Crystal & Case & Theory & Remark & Result \\
\hline
gaseous CHCCHCCHCHO & N2 bath gas at 100 Pa, reactant at 10 Pa & unimolecular rate theory on r2SCAN-D4//PBE0-D3(BJ) & the same calculation in ωB97M-V missed its lab check on main-group rates; faster routes may be missing & common logarithm of the upper bound to the total one-step unimolecular thermal decomposition rate in s⁻¹ at 100 °C -19.9; common logarithm of the upper bound to the total one-step unimolecular thermal decomposition rate in s⁻¹ at 200 °C -11.7; common logarithm of the upper bound to the total one-step unimolecular thermal decomposition rate in s⁻¹ at 300 °C -6.3; common logarithm of the upper bound to the total one-step unimolecular thermal decomposition rate in s⁻¹ at 400 °C -2.6; conservative (lower-bound) decomposition temperature, total one-step unimolecular rate of 0.01 s⁻¹ 425 °C \\
A-lanthanum(III) oxide & bismuth substituting for lanthanum (Bi_{La}) & DFT-HSE06 & this charge state isn't settled & r_min(Bi–O), charge state q = +2 2.11 Å; displacement of Bi from the lattice site in charge state +2 0.24 Å; r_min(Bi–O), charge state q = 0 2.20 Å; displacement of Bi from the lattice site in charge state 0 0.13 Å; r_min(Bi–O), charge state q = -3 2.23 Å; displacement of Bi from the lattice site in charge state -3 0.55 Å \\
distorted cubic TaN(100) without adsorbates & surface Ta atom (bonded to 5 N, and to F and C of the adsorbate; 0.1 Å below the adsorbate-free surface's top heavy atom) beside reacted hexafluorobutadiene (split into C4F2 (on N and Ta) and 4 × F (on Ta)), areal coverage of 0.65 per square nanometer & r2SCAN on r2SCAN+rVV10 geometries & the thin slab distorts; the surface is metastable, as it has a lower form; other products may be lower & initial-state Bader charge of Ta (no core hole) 2.45 e; q_Bader(Ta) with the core hole (hole charge included) 1.98 e \\
hydrogen-terminated germanium (111) with one Ge-H bond per top-layer atom & etch step (*Ge)SiHF2 + HCl(g) → *GeH + SiHClF2(g) (HCl breaking the last Si-Ge back bond), cell area 1.25 nm² & r2SCAN+rVV10 & its k-points omit Γ, so the gap may be too wide & vacuum-aligned lowest unoccupied level of the product slab, free of gaseous products -3.20 eV \\
Ge-doped GaN (P63mc, 2.78% of Ga sites substituted, 1.2×10²¹ cm⁻³) & neutral dopants on a regular lattice, r2SCAN cell of the dopant-free crystal, SOC off & DFT-r2SCAN & the same calculation in HSE06 missed its lab check & optical effective mass along the c axis (undoped host, rigid bands, same electron concentration) 0.429 m_e; rigid-band optical mass m*_opt perpendicular to c of the undoped crystal at matched electron density 0.482 m_e \\
conversion of Rh(acac)(CO) to RhH(acac)(OH)(CO) by vapor-phase oxidative addition of H2O & acac: acetylacetonate & transition-state theory with Eckart tunneling on PW6B95-D3(BJ)//ωB97X-D3(BJ) & the same calculation in ωB97M-V missed its lab check on rates; may be far slower at low pressure & log10 rate constant (cm3 molecule-1 s-1, 100 °C, high-P limit) -16.6; log10 rate constant (cm3 molecule-1 s-1, 200 °C, high-P limit) -16.0; log10 rate constant (cm3 molecule-1 s-1, 300 °C, high-P limit) -15.6; log10 rate constant (cm3 molecule-1 s-1, 400 °C, high-P limit) -15.3 \\
reduced-density amorphous InGaZnO4 (ρ = 4.75 g cm⁻³) & O atom (bonded to 1 In, 1 Ga and 1 Zn; 1.98 Å from the defect) at interstitial H (charge +1; as a hydroxyl; nearest metals In at 2.6 Å, In at 2.6 Å, In at 3.0 Å, Ga at 3.0 Å and Zn at 3.3 Å) & HSE06 on r2SCAN geometries & such values missed their lab check; a learned potential made the glass & nuclear quadrupole coupling constant C_Q of ¹⁷O -4.98 MHz \\
gaseous MnI(CO)2 & name: dicarbonyliodomanganese & PBE0-D3(BJ)//ωB97X-D3(BJ) & not checked against measurements & ionisation energy (vertical) 7.56 eV; adiabatic ionisation potential (AIP) 7.14 eV; adiabatic electron affinity 1.88 eV \\
ordinary near-interfacial Si–Si bond in a SiO2-on-Si0.5Ge0.5(001) stack (Si0.5Ge0.5 strained to a_∥ = a_Si) & 1.4 Å into the Si0.5Ge0.5 from interface 1, at a site bonded to 1 Ge + 1 O + 2 Si & DFT-r2SCAN & one site in one model; shallow levels aren't counted & stable charge state across the Si0.5Ge0.5 band gap 0.00 e \\
fcc Al(111) / Si-terminated fluorite NiSi2(111) junction & stack given from the bottom upwards, 13:7 matched surface cells, coherency strain up to 0.5%, azimuthal misorientation 5° between successive crystals' close-packed rows & DFT-r2SCAN & this method missed its lab check; an idealized interface & adhesion work of NiSi2 atop Al 1.49 J/m^2 \\
w-AlN with 25% Sc on the cation sublattice, ordered as complete columns parallel to c & Al36Sc12N48 supercell, zero stress & r2SCAN+rVV10 & - & crystallographic density 3.365 g/cm³; effective polar phonon frequency perpendicular to the c axis 628 1/cm; c-axis effective polar phonon wavenumber 519 1/cm \\
amorphous oxide with a metal composition of In:Ga:Zn = 1:3:2 & Ga atom (bonded to 4 O; 2.67 Å from the defect) at an O vacancy holding two H (charge +2; as one H on metal and a hydroxyl; the missing O was bonded to 2 In and 1 Ga; nearest metals Ga at 1.9 Å, In at 2.1 Å, In at 2.2 Å, Ga at 3.2 Å and Ga at 3.2 Å) & DFT-r2SCAN & such values missed their lab check; a learned potential made the glass & ⁷¹Ga quadrupolar coupling constant C_Q 18.1 MHz; electric field gradient asymmetry parameter 0.48 \\
reaction Ru(PhEt)(chd)* → Ru(PhEt)* + chd* on Ru(10-15) & PhEt: ethylbenzene, chd: 1,3-cyclohexadiene & harmonic transition-state theory on optB88-vdW//rev-vdW-DF2 & the same calculation in rev-vdW-DF2 missed its lab check on barriers; a bond is so stretched that an adsorbate may be little more than its pieces & base-10 logarithm of the forward reaction rate constant in s⁻¹ at 200 °C 7.7; base-10 logarithm of the forward reaction rate constant in s⁻¹ at 300 °C 8.7; base-10 logarithm of the forward reaction rate constant in s⁻¹ at 400 °C 9.4 \\
one Ga atom filling a single Ni vacancy 0.2 Å beneath the Al/Ni-terminated (110) facet of NiAl & Ga moves off-site on relaxation & rev-vdW-DF2 & - & height of the gallium atom over the uppermost atoms of the pristine surface 0.61 Å; off-site relaxation distance of gallium 0.81 Å; shortest Ga–Al distance 2.65 Å; shortest Ga–Ni distance 2.90 Å; QTAIM charge of Ga -0.64 e; maximum displacement of the host atoms 0.12 Å \\
N2H4* → 2 NH2* on F-precovered Mo(110) (10.7 F/nm²) & supercell area of 1.12 nm² & harmonic transition-state theory on RPBE//rev-vdW-DF2 & the layer has a lower arrangement that the search missed & base-10 logarithm of the forward reaction rate constant in s⁻¹ at 200 °C 5.1; base-10 logarithm of the forward reaction rate constant in s⁻¹ at 300 °C 6.6; base-10 logarithm of the forward reaction rate constant in s⁻¹ at 400 °C 7.7; log10 of the reverse reaction rate per site in s⁻¹ at unit coverages and 300 °C -10.0 \\
wz-GaN:Ca,Ta with 25% Ca and 12.5% Ta as percentages of all cation sites & zero external stress, random alloy modelled by one Ga30Ca12Ta6N48 SQS, no domain walls & DFT-r2SCAN & not checked against measurements; functionals disagree widely & e33 piezoelectric coefficient 0.06 C/m2 \\